Calculated properties

With rev-vdW-DF2, we obtain for the reaction CO2* → CO* + O* on Mo(110) (remark: not checked against measurements) a Δ_rE for separately adsorbed species of -1.47 eV.
With RPBE//rev-vdW-DF2, we obtain for the N2H4 + O → NH2NH + OH reaction with all species adsorbed on Ru(0001) (remark: not checked against measurements) a Δ_rE for separately adsorbed species of 0.06 eV.